| crystal | symmetry | case | method | remark | result |
|---|---|---|---|---|---|
| rhombohedral CaLaFe2O6 | R32, rhombohedral | Va(Fe)^{0} defect, 40-atom cell | r2SCAN | - | average nearest-neighbor outward relaxation at the defect site 0.171 Å; largest host-atom relaxation distance 0.345 Å |
| orthorhombic LaCeIr2Ga6 | Amm2, orthorhombic | - | PET-OMat-S (machine-learned potential) | - | arithmetic mean of the Voigt and Reuss shear moduli 21.49 GPa; polycrystalline Young's modulus (Hill) 59.42 GPa; maximum zone-centre vibrational frequency of the computational cell 241.6 1/cm; mixing enthalpy with respect to I4mm CeIrGa3 and I4mm LaIrGa3 3.572 meV per atom; ν (Hill average) 0.383; longitudinal wave speed c_L in a polycrystal 3.541 km s⁻¹ |
| tetragonal YCu2Sb2S2O4 | I4/mmm, tetragonal | Va(Cu)^{0} defect, 44-atom cell, from the pure elements | LDA | doubtful: it includes the strain energy of another functional's geometry | E_f 1.2 eV |
| rhombohedral La3SeO3 | R-3, rhombohedral | N(O) defect, 4.17% N | r2SCAN | - | total spin magnetic moment of the cell 1 μ_B; maximum local spin moment 0.030 μ_B |